Calculated properties

La5Sb3Br [P63/mcm, No. 193] by r2SCAN+rVV10 -> nearest-neighbour La–Br distance 3.15 Å, nearest-neighbour La–Sb distance 3.29 Å, shortest La–La distance 3.38 Å
Sc6Pt2Ga [Immm, No. 71] by DFT (r2SCAN) -> nearest-neighbour Sc–Pt distance 2.60 Å, nearest-neighbour Sc–Ga distance 2.89 Å
CaCu3O4 [Cmmm, No. 65] by r2SCAN+U -> nearest-neighbour Cu–O distance 1.92 Å, nearest-neighbour Ca–O distance 2.50 Å
Ba3RhPd [P21/m, No. 11] by DFT (r2SCAN) -> shortest Rh–Rh distance 2.49 Å, nearest-neighbour Ba–Rh distance 3.07 Å, nearest-neighbour Ba–Pd distance 3.28 Å
NaInSnSe4 [I-4] by r2SCAN+rVV10 -> nearest-neighbour Sn–Se distance 2.54 Å, nearest-neighbour In–Se distance 2.59 Å, nearest-neighbour Na–Se distance 2.88 Å
Ba2GaSn2 [C2/m, No. 12] by DFT (r2SCAN) -> nearest-neighbour Ga–Sn distance 2.81 Å, nearest-neighbour Ba–Sn distance 3.36 Å, nearest-neighbour Ba–Ga distance 3.53 Å
ScIr2Sn2 [Pmmn, No. 59] by DFT (r2SCAN) -> nearest-neighbour Ir–Sn distance 2.70 Å, nearest-neighbour Sc–Ir distance 2.74 Å
Rb3OsCl8 [P63mc] by r2SCAN+rVV10 -> nearest-neighbour Os–Cl distance 2.30 Å, nearest-neighbour Rb–Cl distance 3.03 Å
Sc2NiSi2 [P4/mbm, No. 127] by DFT (r2SCAN) -> nearest-neighbour Ni–Si distance 2.36 Å, nearest-neighbour Sc–Si distance 2.67 Å
Th8Al4H11 [P-42m, No. 111] by DFT (r2SCAN) -> shortest H–H distance 1.91 Å, nearest-neighbour Th–H distance 2.26 Å, nearest-neighbour Al–H distance 3.08 Å
La2MnRu2 [Immm] by DFT (r2SCAN) -> nearest-neighbour Mn–Ru distance 2.59 Å, nearest-neighbour La–Ru distance 3.01 Å
K3As2Br9 [P-3m1, No. 164] by r2SCAN+rVV10 -> nearest-neighbour As–Br distance 2.49 Å, nearest-neighbour K–Br distance 3.61 Å